r²SCAN+rVV10//rev-vdW-DF2 gives CNH* dissociation into NH* and C* on Co(0001) (remark: the same calculation in rev-vdW-DF2 missed its lab check) an activation barrier from the adsorbed reactant of 1.30 eV.
HSE06 on r²SCAN geometries predicts that an O atom (bonded to 1 In and 2 Ga; 2.98 Å from the defect) at an O vacancy (charge 0; the missing O was bonded to 1 In and 3 Ga; nearest metals Ga at 1.3 Å, In at 2.2 Å, Ga at 2.4 Å, Ga at 3.0 Å and In at 3.5 Å) in amorphous In-Ga oxide (In:Ga = 1:5) (remark: such values missed their lab check; a learned potential made the glass) has a quadrupole coupling C_Q of ¹⁷O of 4.67 MHz.